Computed values

- ZrSn4S2Se8 [Cm]: rVV10 volume per atom 26.4 Å^3/atom